Calculated properties

LAK with a full core hole on r2SCAN geometries run on amorphous In-Ga-O with In:Ga = 1:1, O atom (of those within 4 Å) whose 1s level changes most at an O vacancy (charge +2) (remark: such values missed their lab check; a learned potential made the glass; some sites aren't minima in HSE06; some sites include a lasting rearrangement of the glass) finished: center of gravity of the O K-edge absorption spectrum between 528 and 548 eV (broadened by 1 eV, calibrated against the measured peak of ZnO, highest of 38 sites) = 539.22 eV, 1-standard-deviation spread in the center of gravity of the O K-edge absorption spectrum over 38 sites = 0.28 eV, centroid of the O K-edge X-ray absorption spectrum from 528 to 548 eV, broadened by 1 eV, aligned to the experimental peak of ZnO and averaged over the 10 O sites coordinated by 2 In and 1 Ga = 538.34 eV, centroid of the O K-edge X-ray absorption spectrum from 528 to 548 eV, broadened by 1 eV, aligned to the experimental peak of ZnO and averaged over the 3 O sites coordinated by 2 In and 2 Ga = 538.48 eV, O K-edge XAS centroid (528–548 eV, 1 eV broadening, calibrated to the measured ZnO peak, averaged over the 3 O sites bonded to 3 In) = 538.39 eV, centroid of the O K-edge X-ray absorption spectrum from 528 to 548 eV, broadened by 1 eV, aligned to the experimental peak of ZnO and averaged over the 9 O sites coordinated by 3 In and 1 Ga = 538.29 eV